Relaxed structures from a DFT study of S on Te's site at the Te core of the 30° Shockley partial in ZnTe (F-43m)

They can include metastable forms and reference structures, such as a clean host or a free molecule. Learned potentials proposed many of the starting structures, and made any amorphous part.

The defect in the dipole's cell (STe287Zn288, charge +3, net moment 0.9 μB), relaxed in r2SCAN:
576
Lattice="23.1802 -21.2111 1.0321 21.8721 21.2111 -1.1864 0 0 17.2967" pbc="T T T"
Te 11.882 10.118 -0.565
Zn 14.389 10.994 -0.451
Zn 29.39 11.068 -0.528
Te 29.387 13.7 -0.489
Te 16.926 6.588 -0.391
Zn 19.425 7.474 -0.352
Zn 26.929 7.523 -0.411
Te 19.413 10.126 -0.381
Te 26.909 10.161 -0.43
Zn 21.91 11.015 -0.376
Te 14.422 13.661 -0.442
Zn 16.934 14.535 -0.363
Zn 24.424 14.561 -0.382
Zn 24.518 3.976 -0.267
Te 24.452 6.618 -0.349
Te 21.928 13.665 -0.349
Te 24.473 17.208 -0.298
Zn 19.518 18.093 -0.253
Te 27.227 -0.456 -0.063
Zn 22.228 0.438 -0.087
Zn 29.663 0.501 -0.08
Zn 27.428 -3.109 0.143
Te 15.003 -7.512 0.344
Te 32.586 -3.913 0.276
Zn 12.447 -3.06 0.325
Zn 32.569 -6.607 0.374
Zn 9.992 -6.59 0.562
Te 9.964 -3.963 0.602
Zn 35.128 -3.139 0.652
Te 40.18 -4.016 0.751
Zn 5.093 -3.093 0.823
Te 42.855 -0.46 0.93
Te 5.272 -0.449 0.942
Te 35.371 -0.45 0.955
Zn 2.802 0.459 1.029
Zn 40.384 0.453 0.974
Te 40.565 3.098 1.182
Zn 5.536 3.955 1.268
Zn 35.694 4.099 1.333
Te 35.677 6.711 1.405
Zn 33.172 0.729 1.544
Zn 8.104 7.48 1.486
Te 10.696 3.016 1.579
Te 33.184 3.288 1.598
Zn 30.653 7.581 1.609
Te 30.648 10.204 1.618
Zn 13.183 3.933 1.716
Te 13.158 6.592 1.672
Te 28.191 6.647 1.746
Te 15.657 10.128 1.722
Zn 25.654 11.034 1.74
Zn 28.151 14.572 1.691
Zn 28.226 4.015 1.822
Te 20.698 6.606 1.82
Zn 15.661 7.47 1.757
Zn 23.187 7.494 1.81
Te 23.165 10.14 1.785
Zn 18.16 11.006 1.778
Te 18.186 13.663 1.8
Te 25.662 13.678 1.771
Zn 20.69 14.551 1.818
Zn 11.127 0.371 1.945
Te 18.278 3.075 1.872
Te 25.778 3.083 1.906
Zn 20.767 3.959 1.9
Te 20.755 17.204 1.9
Zn 23.259 18.112 1.879
Te 16.015 -0.466 2.09
Te 23.486 -0.454 2.097
Te 30.964 -0.441 2.109
Zn 18.482 0.436 2.06
Zn 25.958 0.444 2.081
Te 26.178 -18.107 2.284
Zn 21.198 -17.21 2.316
Te 21.161 -3.975 2.261
Te 28.731 -3.971 2.333
Zn 16.158 -3.101 2.302
Zn 23.652 -3.1 2.254
Te 21.257 -14.565 2.394
Te 28.766 -14.595 2.403
Zn 23.763 -13.681 2.378
Te 23.778 -11.03 2.396
Zn 26.285 -10.159 2.418
Zn 18.782 -10.14 2.43
Te 18.744 -7.497 2.401
Te 26.27 -7.501 2.377
Zn 21.238 -6.622 2.355
Zn 28.777 -6.639 2.432
Te 13.698 -4.022 2.448
Zn 31.242 -3.119 2.386
Zn 16.308 -13.646 2.478
Te 31.305 -11.063 2.507
Te 16.286 -11.014 2.512
Zn 13.747 -6.649 2.516
Zn 33.812 -10.186 2.61
Te 33.829 -7.506 2.559
Zn 11.273 -10.139 2.665
Te 11.253 -7.511 2.69
Zn 36.349 -6.669 2.746
Te 36.404 -3.996 2.818
Zn 8.799 -3.099 2.83
Zn 38.941 -3.128 2.915
Te 6.31 -4.001 2.962
Te 8.861 -0.466 3.035
Te 39.109 -0.464 3.115
Zn 6.438 0.507 3.133
Zn 36.675 0.506 3.141
Zn 44.133 0.452 3.099
Te 1.568 -0.445 3.204
Zn 39.361 4.016 3.358
Te 6.786 3.12 3.458
Te 36.856 3.129 3.468
Zn 9.357 3.965 3.639
Zn 34.425 7.582 3.586
Te 9.355 6.615 3.674
Zn 31.887 4.125 3.779
Te 31.923 6.731 3.756
Zn 11.877 7.463 3.812
Te 11.887 10.135 3.762
Zn 29.387 11.055 3.797
Te 29.388 13.686 3.836
Te 14.51 3.071 3.925
Te 16.936 6.605 3.937
Zn 26.925 7.517 3.913
Te 19.417 10.134 3.944
Te 26.905 10.155 3.894
Zn 14.396 11.002 3.875
Zn 21.914 11.019 3.949
Te 14.425 13.667 3.883
Zn 24.427 14.564 3.944
Te 29.487 3.12 3.989
Zn 17.004 3.958 4.015
Te 24.448 6.614 3.975
Zn 19.434 7.483 3.976
Te 21.932 13.67 3.976
Zn 16.937 14.538 3.962
Te 24.485 17.215 4.028
Te 22.037 3.076 4.079
Zn 24.513 3.972 4.058
Zn 19.518 18.094 4.069
Te 19.734 -0.453 4.249
Zn 22.215 0.435 4.241
Zn 14.803 0.456 4.238
Zn 29.666 0.5 4.246
Te 12.371 -0.504 4.272
Te 27.23 -0.456 4.265
Te 24.931 -3.977 4.434
Zn 19.894 -3.096 4.413
Te 22.43 -18.11 4.467
Zn 24.944 -17.216 4.455
Te 25.009 -14.568 4.536
Te 22.499 -7.5 4.522
Zn 24.999 -6.631 4.528
Te 17.411 -3.983 4.473
Zn 27.429 -3.108 4.469
Te 17.523 -14.557 4.627
Zn 20.023 -13.672 4.563
Zn 27.528 -13.704 4.568
Te 20.025 -11.027 4.587
Te 27.546 -11.043 4.585
Zn 22.526 -10.15 4.557
Te 30.061 -7.502 4.611
Zn 17.485 -6.626 4.565
Te 32.586 -3.915 4.6
Zn 12.453 -3.118 4.605
Zn 30.059 -10.178 4.664
Zn 15.032 -10.146 4.686
Te 14.997 -7.512 4.674
Zn 32.568 -6.61 4.697
Te 12.53 -11.005 4.812
Zn 10.018 -6.681 4.888
Te 10.01 -4.058 4.946
Zn 35.127 -3.14 4.976
Te 40.181 -4.014 5.074
Zn 5.11 -3.094 5.143
Te 42.854 -0.459 5.24
Te 35.371 -0.45 5.279
Te 5.3 -0.444 5.331
Zn 10.113 0.401 5.283
Zn 40.383 0.453 5.29
Zn 2.806 0.462 5.398
Te 40.565 3.098 5.504
Zn 5.538 3.982 5.626
Zn 35.693 4.101 5.657
Te 35.674 6.713 5.728
Te 10.588 3.004 5.803
Zn 33.173 0.729 5.869
Te 33.184 3.289 5.922
Zn 8.12 7.463 5.851
Zn 30.651 7.574 5.934
Te 30.647 10.196 5.944
Zn 13.14 3.863 6.027
Te 13.129 6.544 5.994
Te 15.646 10.11 6.047
Zn 28.15 14.559 6.017
Zn 28.223 4.011 6.146
Te 20.698 6.604 6.146
Te 28.188 6.643 6.071
Zn 15.635 7.445 6.082
Zn 23.187 7.492 6.136
Te 23.164 10.137 6.109
Zn 18.15 10.995 6.103
Zn 25.652 11.029 6.065
Te 18.181 13.654 6.124
Te 25.659 13.673 6.096
Zn 20.684 14.544 6.143
Te 18.277 3.074 6.204
Te 25.774 3.08 6.23
Zn 20.768 3.958 6.229
Te 20.748 17.198 6.222
Zn 23.25 18.103 6.202
Te 15.998 -0.467 6.433
Te 23.48 -0.456 6.422
Te 30.967 -0.442 6.434
Zn 18.478 0.438 6.398
Zn 25.952 0.442 6.405
Te 26.187 -18.104 6.618
Zn 21.197 -17.21 6.636
Te 21.16 -3.977 6.586
Zn 16.145 -3.112 6.628
Zn 23.651 -3.103 6.58
Te 21.257 -14.565 6.715
Te 28.77 -14.58 6.748
Zn 23.763 -13.681 6.698
Te 23.779 -11.031 6.719
Zn 26.286 -10.161 6.738
Te 18.743 -7.499 6.727
Te 26.272 -7.503 6.699
Zn 21.237 -6.625 6.68
Te 28.733 -3.971 6.657
Zn 31.243 -3.12 6.71
Zn 16.307 -13.647 6.803
Te 31.309 -11.073 6.847
Te 16.285 -11.016 6.836
Zn 18.781 -10.141 6.755
Zn 13.741 -6.639 6.843
Zn 28.778 -6.639 6.754
Te 13.676 -4.007 6.788
Zn 33.811 -10.182 6.939
Te 33.828 -7.503 6.885
Zn 11.275 -10.157 6.999
Te 11.257 -7.531 7.042
Zn 36.349 -6.667 7.071
Te 36.404 -3.995 7.142
Zn 8.805 -3.156 7.128
Zn 38.94 -3.126 7.239
Te 6.309 -4.011 7.289
Te 9.018 -0.566 7.409
Te 39.112 -0.463 7.436
Zn 44.1 0.456 7.417
Te 1.524 -0.451 7.524
Zn 6.54 0.449 7.547
Zn 36.677 0.506 7.463
Zn 39.363 4.015 7.681
Te 6.795 3.074 7.801
Te 36.856 3.129 7.791
Zn 34.424 7.577 7.914
Zn 9.373 3.826 8.001
Te 9.373 6.521 8.021
Zn 31.886 4.124 8.104
Te 31.922 6.729 8.081
Zn 11.871 7.446 8.138
Te 11.883 10.12 8.085
Zn 29.382 11.041 8.121
Zn 26.922 7.511 8.238
Te 26.9 10.148 8.219
Zn 14.391 10.996 8.198
Te 14.421 13.662 8.207
Te 29.375 13.669 8.164
Te 14.456 3.045 8.253
Te 29.486 3.119 8.313
Zn 16.966 3.933 8.335
Te 16.921 6.586 8.258
Te 24.446 6.61 8.301
Zn 19.422 7.47 8.298
Te 19.41 10.123 8.268
Zn 21.907 11.011 8.274
Te 21.925 13.662 8.3
Zn 16.934 14.535 8.286
Zn 24.42 14.555 8.27
Te 22.036 3.073 8.406
Zn 24.511 3.969 8.383
Te 24.472 17.205 8.35
Zn 19.514 18.093 8.392
Zn 14.66 0.418 8.524
Te 12.178 -0.578 8.638
Te 19.728 -0.457 8.577
Te 27.229 -0.458 8.587
Zn 22.21 0.434 8.567
Zn 29.665 0.499 8.569
Zn 19.892 -3.101 8.736
Te 22.421 -18.108 8.79
Zn 24.934 -17.211 8.78
Te 22.5 -7.503 8.845
Te 17.408 -3.983 8.796
Te 24.932 -3.981 8.757
Zn 27.43 -3.111 8.793
Te 25.003 -14.563 8.859
Zn 20.025 -13.674 8.886
Zn 27.515 -13.686 8.899
Te 20.027 -11.029 8.911
Te 27.542 -11.03 8.911
Zn 22.527 -10.153 8.881
Te 30.061 -7.495 8.935
Zn 17.483 -6.627 8.891
Zn 25.001 -6.635 8.852
Te 32.587 -3.914 8.925
Te 17.524 -14.558 8.95
Zn 30.057 -10.166 8.988
Zn 15.03 -10.146 9.009
Te 14.995 -7.512 8.998
Zn 32.569 -6.608 9.023
Zn 12.416 -3.157 8.982
Te 12.532 -11.011 9.146
Zn 9.995 -6.69 9.23
Te 9.964 -4.07 9.308
Zn 35.128 -3.139 9.301
Te 40.178 -4.016 9.397
Zn 5.094 -3.108 9.477
Te 5.224 -0.456 9.634
Te 35.372 -0.45 9.602
Te 42.848 -0.459 9.569
Zn 40.379 0.453 9.617
Zn 2.754 0.47 9.7
Te 40.564 3.097 9.829
Zn 5.521 3.984 9.951
Zn 35.694 4.098 9.981
Te 35.676 6.71 10.055
Zn 8.113 7.466 10.149
Zn 33.173 0.728 10.194
Te 10.686 2.996 10.249
Te 33.184 3.288 10.247
Te 13.153 6.586 10.326
Zn 30.652 7.575 10.26
Te 30.645 10.197 10.271
Zn 28.143 14.558 10.343
Zn 13.169 3.929 10.389
Te 28.189 6.643 10.396
Zn 15.657 7.465 10.409
Te 15.653 10.123 10.371
Te 23.159 10.133 10.434
Zn 18.156 11.003 10.427
Zn 25.648 11.026 10.39
Te 18.182 13.659 10.448
Te 25.654 13.668 10.421
Te 18.259 3.07 10.524
Zn 28.224 4.011 10.47
Te 20.69 6.598 10.47
Zn 23.18 7.487 10.46
Zn 20.684 14.547 10.467
Te 20.745 17.201 10.545
Zn 23.246 18.109 10.526
Te 25.776 3.08 10.553
Zn 20.755 3.952 10.55
Te 15.93 -0.467 10.731
Te 23.483 -0.458 10.741
Zn 18.429 0.432 10.701
Zn 25.954 0.442 10.727
Te 30.966 -0.442 10.758
Zn 11.115 0.382 10.786
Te 26.171 -18.102 10.939
Te 21.161 -3.979 10.907
Zn 16.142 -3.104 10.947
Zn 23.651 -3.104 10.901
Zn 21.197 -17.21 10.964
Te 21.257 -14.565 11.041
Zn 23.763 -13.682 11.027
Te 23.779 -11.031 11.045
Te 18.745 -7.501 11.048
Te 26.272 -7.504 11.026
Zn 21.238 -6.626 11.002
Te 28.733 -3.972 10.982
Zn 31.243 -3.12 11.035
Te 28.763 -14.578 11.062
Zn 16.307 -13.647 11.126
Zn 26.286 -10.162 11.07
Zn 18.782 -10.143 11.077
Zn 28.778 -6.64 11.081
Te 13.683 -4.026 11.119
Te 31.308 -11.073 11.16
Te 16.285 -11.016 11.159
Te 33.828 -7.509 11.209
Zn 13.737 -6.66 11.172
Zn 11.271 -10.153 11.329
Zn 33.812 -10.189 11.263
Te 11.25 -7.525 11.379
Zn 36.348 -6.671 11.396
Te 36.403 -3.998 11.466
Zn 8.78 -3.117 11.512
Te 6.296 -4.017 11.617
Zn 38.939 -3.129 11.564
Zn 44.103 0.454 11.746
Te 8.831 -0.496 11.773
Te 39.108 -0.465 11.762
Zn 6.413 0.498 11.818
Zn 36.674 0.505 11.788
Te 1.527 -0.447 11.858
Zn 39.361 4.015 12.005
Te 6.777 3.109 12.113
Te 36.856 3.127 12.116
Zn 34.426 7.578 12.239
Zn 9.356 3.921 12.337
Te 9.357 6.582 12.337
Zn 31.888 4.124 12.429
Te 31.923 6.73 12.406
Te 11.884 10.123 12.414
Zn 29.386 11.06 12.447
Zn 11.872 7.448 12.473
Te 26.905 10.156 12.543
Zn 14.391 10.995 12.526
Te 14.421 13.662 12.533
Te 29.386 13.691 12.489
Te 14.493 3.057 12.587
Te 29.488 3.12 12.638
Te 16.928 6.597 12.588
Te 24.448 6.613 12.623
Zn 19.427 7.477 12.626
Zn 26.925 7.518 12.562
Te 19.412 10.127 12.593
Zn 21.908 11.014 12.599
Te 21.925 13.664 12.624
Zn 16.933 14.534 12.611
Zn 24.418 14.559 12.594
Te 22.035 3.075 12.725
Zn 16.989 3.95 12.674
Zn 24.511 3.972 12.705
Te 24.465 17.206 12.673
Zn 19.513 18.092 12.718
Te 19.72 -0.454 12.877
Te 27.23 -0.456 12.91
Zn 14.76 0.439 12.931
Zn 22.204 0.435 12.877
Zn 29.666 0.501 12.893
Te 22.423 -18.109 13.117
Zn 24.937 -17.213 13.115
Te 17.407 -3.981 13.112
Te 24.932 -3.978 13.081
Zn 19.889 -3.096 13.055
Zn 27.429 -3.108 13.116
Te 12.305 -0.487 13.057
Te 25.006 -14.565 13.187
Zn 20.024 -13.673 13.211
Zn 27.526 -13.705 13.235
Te 20.026 -11.028 13.235
Te 27.545 -11.043 13.238
Zn 22.526 -10.151 13.205
Te 22.499 -7.501 13.169
Zn 17.484 -6.625 13.209
Zn 24.999 -6.631 13.175
Te 32.586 -3.916 13.249
Te 17.524 -14.558 13.274
Zn 30.059 -10.179 13.314
Zn 15.033 -10.149 13.334
Te 15 -7.516 13.324
Te 30.061 -7.504 13.26
Zn 32.568 -6.611 13.346
Zn 12.43 -3.11 13.274
Te 12.533 -11.009 13.472
Zn 10.003 -6.639 13.566
Zn 35.128 -3.14 13.625
Te 9.98 -4.012 13.652
Te 40.177 -4.017 13.723
Zn 5.082 -3.093 13.793
Te 35.373 -0.451 13.928
Te 42.844 -0.46 13.894
Zn 40.376 0.453 13.941
Te 5.233 -0.453 13.97
Zn 2.775 0.464 14.044
Zn 9.959 0.249 14.196
Te 40.562 3.098 14.153
Zn 5.55 3.951 14.307
Zn 35.695 4.097 14.306
Te 35.678 6.71 14.378
Zn 33.174 0.728 14.519
Te 10.556 2.909 14.494
Zn 8.114 7.459 14.499
Te 33.185 3.288 14.571
Te 13.117 6.508 14.648
Zn 30.653 7.581 14.583
Te 30.648 10.204 14.593
Zn 13.112 3.811 14.706
Te 28.19 6.647 14.719
Zn 15.62 7.428 14.734
Te 15.64 10.097 14.696
Zn 25.656 11.039 14.713
Te 25.666 13.683 14.743
Zn 28.154 14.593 14.665
Zn 28.225 4.014 14.793
Te 20.701 6.607 14.794
Zn 23.19 7.496 14.784
Te 23.167 10.142 14.757
Zn 18.144 10.989 14.751
Te 18.177 13.649 14.773
Zn 20.679 14.541 14.792
Te 18.285 3.075 14.851
Te 25.776 3.083 14.876
Zn 20.772 3.961 14.876
Te 20.742 17.195 14.871
Zn 23.245 18.101 14.851
Zn 18.49 0.436 15.039
Zn 25.952 0.444 15.048
Te 16.025 -0.461 15.089
Te 23.48 -0.454 15.058
Te 30.966 -0.442 15.082
Te 21.159 -3.974 15.228
Zn 23.65 -3.1 15.224
Te 26.182 -18.105 15.27
Zn 21.193 -17.209 15.287
Zn 23.76 -13.68 15.35
Te 26.27 -7.501 15.348
Zn 21.238 -6.622 15.325
Te 28.732 -3.97 15.305
Zn 16.146 -3.103 15.269
Te 21.255 -14.564 15.364
Te 28.77 -14.6 15.403
Te 23.777 -11.029 15.368
Zn 26.284 -10.158 15.389
Zn 18.783 -10.14 15.401
Te 18.744 -7.497 15.371
Zn 28.776 -6.637 15.401
Te 13.684 -4.006 15.434
Zn 31.242 -3.12 15.358
Zn 16.309 -13.648 15.451
Te 31.307 -11.077 15.494
Te 16.288 -11.017 15.484
Te 33.827 -7.506 15.534
Zn 13.744 -6.632 15.49
Zn 33.809 -10.185 15.588
Zn 11.273 -10.14 15.651
Te 11.258 -7.512 15.698
Zn 36.348 -6.669 15.72
Te 36.404 -3.996 15.791
Zn 8.74 -2.899 15.781
Te 6.308 -3.982 15.932
Zn 38.941 -3.127 15.889
S 8.803 -0.611 15.966
Te 39.113 -0.464 16.09
Zn 6.704 0.309 16.095
Zn 36.677 0.505 16.114
Zn 44.096 0.455 16.071
Te 1.513 -0.455 16.178
Zn 39.363 4.015 16.331
Te 6.816 2.993 16.444
Te 36.857 3.128 16.441
Zn 9.355 3.83 16.648
Zn 34.426 7.578 16.56
Te 9.368 6.524 16.667
Te 31.923 6.732 16.729
Zn 31.887 4.126 16.752
Zn 11.867 7.442 16.782
Te 14.481 3.023 16.906
Te 29.487 3.121 16.961
Zn 16.97 3.935 16.982
Te 12.251 -0.529 17.126
Te 22.045 3.079 17.052
Te 19.752 -0.452 17.217
Zn 14.674 0.367 17.223
Te 22.419 -18.108 17.439
Zn 24.932 -17.212 17.428
Te 17.415 -3.98 17.438
Te 24.93 -3.977 17.404
Zn 19.896 -3.096 17.382
Te 25.001 -14.563 17.508
Zn 20.025 -13.672 17.536
Zn 27.516 -13.69 17.546
Zn 22.526 -10.149 17.53
Te 22.498 -7.499 17.493
Zn 17.488 -6.622 17.536
Zn 24.999 -6.631 17.5
Te 17.525 -14.557 17.6
Te 20.026 -11.027 17.559
Te 27.541 -11.033 17.558
Zn 30.053 -10.162 17.631
Te 30.059 -7.492 17.581
Zn 15.035 -10.145 17.656
Te 12.536 -11.01 17.788
